Computed values

When cubic ordered Nb3Al0.5Ga0.5 in #200 is calculated with SevenNet-0 (machine-learned potential), the mean atomic volume is 18 Å^3/atom.
When orthorhombic Mn2HgS2Te in #44 is calculated with MACE-MPA-0 (machine-learned potential) (remark: not the ground state), the G_H is 12.78 GPa, the Hill-averaged Young's modulus is 34.46 GPa, the isotropic Poisson ratio (VRH) is 0.348, the polycrystalline longitudinal elastic wave velocity v_l is 3.243 km/s, the polycrystalline transverse sound velocity is 1.567 km/s and the elastic Debye temperature θ_D is 175.4 K.